DFT results

rev-vdW-DF2 predicts that the H-transfer step from adsorbed CH$_3$C(O)O to the Ru(10-15) surface, CH$_3$C(O)O* → CH$_2$C(O)O* + H* has a length of the breaking C-H bond in the transition state of 1.47 Å, a magnitude of the imaginary frequency at the transition state in the rigid-slab approximation of 852 cm⁻¹, a net Bader charge of the adsorbate at the transition state of -0.79 e and a ZPE(TS) − ZPE(reactant state) of -0.17 eV.
rev-vdW-DF2 gives the H-transfer step from adsorbed Mo(CH$_2$CHCH$_2$) to the Mo(321) surface, Mo(CH$_2$CHCH$_2$)* → Mo(CH$_2$CCH$_2$)* + H* a length of the breaking C-H bond in the transition state of 1.53 Å, a magnitude of the imaginary frequency at the transition state in the rigid-slab approximation of 806 cm⁻¹, a net Bader charge of the adsorbate at the transition state of -1.19 e and a ZPE(TS) − ZPE(reactant state) of -0.18 eV.
rev-vdW-DF2 predicts that the reaction cyclo[C(CH2CH3)(O)CHCHCHCH]* → cyclo[C(CH2CH3)(O)CHCCHCH]* + H* on Rh(211) has a length of the breaking C-H bond in the transition state of 1.60 Å, a magnitude of the imaginary frequency at the transition state in the rigid-slab approximation of 743 cm⁻¹, a net Bader charge of the adsorbate at the transition state of -0.74 e and a ZPE(TS) − ZPE(reactant state) of -0.18 eV.